Simulation summary

Formula	System	Functional	Remark	Quadrupole coupling C_Q of ⁷¹Ga [MHz]
Ga₂O₃ in the amorphous state	Ga atom (bonded to 4 O; 2.46 Å from the defect) at interstitial H (charge +1; as a hydroxyl; nearest metals Ga at 2.4 Å, Ga at 2.5 Å, Ga at 2.5 Å, Ga at 2.6 Å and Ga at 3.0 Å)	LAK on r2SCAN geometries	such values missed their lab check; a learned potential made the glass	-7.6